Computed values

| compound | method | remark | adatom adsorption energy at the lower step edge, referenced to the isolated atom (negative if bound) [eV] |
|---|---|---|---|
| single Ir adatom at an A-type step on Ir(111) with Sn in every other edge site | r2SCAN+rVV10 | this method missed its lab check on metal adatoms; the adatom is metastable, as it's lower once it enters or rearranges the surface; the added element's arrangement is assumed | -6.803 |
| single Mo adatom at an Ge-substituted close-packed step of Mo(110), with every second edge atom replaced by Ge | RPBE | the same calculation in r2SCAN+rVV10 missed its lab check on metal adatoms; the adatom is metastable, as it's lower once it enters or rearranges the surface; the added element's arrangement is assumed | -4.940 |
| single Al atom adsorbed at the B step edge (triangular microfacet) of Cu(111) | PBEsol | the same calculation in r2SCAN+rVV10 missed its lab check on metal adatoms; the adatom is metastable, as it's lower once it enters or rearranges the surface | -4.341 |
| a single Ru adatom at a B step (with a triangular microfacet), with In in every third site of its edge, of Ru(0001) | PBEsol | the same calculation in r2SCAN+rVV10 missed its lab check on metal adatoms; the adatom is metastable, as it's lower once it enters or rearranges the surface; functionals disagree on its spin; the added element's arrangement is assumed | -6.808 |
| Rh monomer at an A step, the kind with square microfacets, on Rh(111) | r2SCAN+rVV10 | this method missed its lab check on metal adatoms; the slab's magnetism may be an artefact | -5.431 |
| a single Mo adatom at an A step (with a square microfacet) of Co(0001) | RPBE | the same calculation in r2SCAN+rVV10 missed its lab check on metal adatoms; functionals disagree on its spin | -4.232 |
| lone Mo adatom at a step of W(110) whose edge runs along a close-packed row | r2SCAN+rVV10 | this method missed its lab check on metal adatoms; the slab's magnetism may be an artefact | -5.792 |